Compound, Symmetry, System, Theory, Remark, Result
CrGaInScO6, R3, -, DFT-PBEsol, doubtful, hole mass (harmonic mean over directions) 4.947 m_e
Ti2InN (titanium indium nitride), P63/mmc, "(10-10) surface plane, 5.3 Å film", DFT (LDA), -, density of states within about 0.2 eV of the Fermi level 0.922 states/eV per atom
BaAu2GaSi (barium gold gallium silicide), Cmme, -, BEEF-vdW, -, density of states within about 0.4 eV of the Fermi level 0.511 states/eV per atom
Ga2Al3P5 (gallium aluminum phosphide), Cm, -, N12, -, volume 19.8 Å³ per atom
Ti-W-Ru compound Ti2WRu, P4/mmm, "neutral vacancy on the tungsten sublattice (V_W), 32-atom cell, from the pure elements", DFT-r2SCAN, -, formation energy 2.51 eV
Gd3GaO, C222, "Al substituting for Ga, 1 in 6", DFT-PBEsol, -, density of states within about 0.4 eV of the Fermi level 1.114 states/eV per atom; net spin moment of the cell 0.026 μB; largest spin moment on one atom 6.911 μB
Co5Al6, C2/m, "Pt substituting for Co (14-fold site), 1 in 15", SOGGA, -, substitution energy -0.66 eV
(100) Mg2SSe surface, Pmmn, 5.6 Å film, DFT-r2SCAN, -, mean distance to the nearest neighbour 2.557 Å; distance between the film's outermost nuclei 3.942 Å; shortest distance between two atoms 2.483 Å